Computed values

formula & symmetry & case & functional & remark & net spin moment of the cell [μB] & largest spin moment on one atom [μB] \\
\hline
trigonal ordered Hf$_{0.5}$Ti$_{0.5}$S$_2$ & P3m1 & vanadium incorporated on the titanium sublattice, 1 in every 4 substituted & PBE0 & - & 1 & 1.352 \\
Mn2V2O7 & C2/m & neutral Mn vacancy, 33-atom cell & r2SCAN+rVV10 & - & 23 & 3.818 \\
pyrochlore In$_2$Ge$_2$O$_7$ & - & bismuth incorporated on the germanium sublattice, 1 in every 8 substituted & DFT (PBE) & doubtful: the moment doesn't fit the electron count, so bands are partly filled on this k-mesh & 0.889 & 0.147 \\
SnGe3Si8 & P3m1 & neutral Ge vacancy (site 2 of 3), 36-atom cell & DFT (PBE) & doubtful & 0.210 & 0.017 \\